At the DFT-LDA level, a neutral Si vacancy defect (VSi) (site 5 of 5) in Si4C (Imm2) (supercell of 30 atoms, under carbon-rich conditions) (remark: doubtful: it includes the strain energy of another functional's geometry) shows a formation energy E_f of 2.68 eV.
At the PBEsol+DMFT level, T′-phase La2CuO4 shows a maximum PM-phase persistent d-shell moment of 0.154 Bohr magnetons and a maximum equal-time d-shell moment of 0.729 Bohr magnetons.